Computed values

formula & symmetry & system & measured & theory & result \\
\hline
α-cristobalite SiO2 & P41212 & (001) surface, 8.8 Å film & SiO2 (amorphous): electron affinity 0.9 eV (300 K, approximate) & HSE06 & E$_{vac}$ − E$_{CBM}$ 3.92 eV \\
MnCoPtNi & Pmm2 & - & - & SevenNet-l3i5 (machine-learned potential) & mean atomic volume 12.7 Å3/atom \\